{"formula": "dehydrated amorphous SiO2 surface exposing strained silicon atoms and bearing 1.4 free OH groups per square nanometer", "case": "Mg atom (in C5H5Mg; bonded to 5 C, and to O of the surface) of reacted MgCp2 (split into C5H5Mg (on O) and C5H5 (on Si)), surface coverage 0.69 nm⁻²", "xc": "r2SCAN on r2SCAN+rVV10 geometries", "remark": "one small patch, and a learned potential made the glass; the surface is metastable, as it has a lower form; other products may be lower", "Bader atomic charge q(Mg) in the electronic ground state [e]": 1.67, "Mg Bader charge (core-hole state, incl. hole charge) [e]": 2.15, "increase in the adsorbate's Bader electron population with the core hole (an overestimate of the charge transfer)": 0.16}
{"formula": "MgO", "case": "complex formed by a Mg monovacancy and O-site F, charge state -1", "xc": "DFT (r2SCAN)", "⟨q_Bader⟩ over 2 Mg atoms at 4.4 Å from the defect centre [e]": 1.66, "Bader charge on a single Mg atom at 5.3 Å from the defect centre [e]": 1.66}
{"formula": "AlN", "case": "complex formed by N-site O and Al-site Mg, charge 0, atom: Mg with 3 N at 2.00 to 2.03 Å and 1 O at 2.08 Å, part of the defect", "xc": "DFT (r2SCAN)", "ground-state q_Bader(Mg) [e]": 1.62}
{"formula": "InGaZnO4", "sg": "P2/m", "case": "complex formed by a Ga monovacancy and Zn-site Mg, Ga and Zn ordered in rows, charge -3, atom: Mg with 5 O at 1.96 to 2.06 Å, part of the defect", "xc": "DFT (r2SCAN)", "ground-state q_Bader(Mg) [e]": 1.67}
{"formula": "Mg interstitial in hydrogenated amorphous silicon carbonitride (a-SiCN:H, 39 at.% H)", "case": "charge state q = 0, lowest-energy site per supercell, averaged over supercells", "xc": "DFT (r2SCAN)", "remark": "the glass is a bond-switching model", "Bader charge of Mg [e]": 1.67, "M_tot [μ_B]": 0}
{"formula": "m-HfO2", "case": "Hf-site Mg, charge 0, atom: Mg with 7 O at 2.03 to 2.33 Å, part of the defect", "xc": "DFT (r2SCAN)", "ground-state q_Bader(Mg) [e]": 1.71}
{"formula": "NiAl", "sg": "Pm-3m", "case": "Ni-site Mg", "xc": "DFT (r2SCAN)", "Bader charge on Mg [e]": 1.56, "Mg site moment, m(Mg) [μ_B]": 0.0, "defect relaxation volume [Å^3]": 9.1, "shortest magnesium-aluminum distance [Å]": 2.61, "shortest magnesium-nickel distance [Å]": 2.83}
{"formula": "Ag", "sg": "Fm-3m", "case": "Mg on Ag's site at the intrinsic stacking fault on (111)", "xc": "r2SCAN (VASP)", "Bader charge of Mg at the site nearest the fault plane [e]": 1.5, "d_min(Mg–Ag) at the site closest to the fault plane [Å]": 2.901, "off-center displacement of Mg at the site closest to the fault plane [Å]": 0.00, "Bader charge of Mg far from the fault [e]": 1.5, "minimum Mg–Ag distance far from the fault plane [Å]": 2.901, "off-center displacement of Mg far from the fault [Å]": 0.00}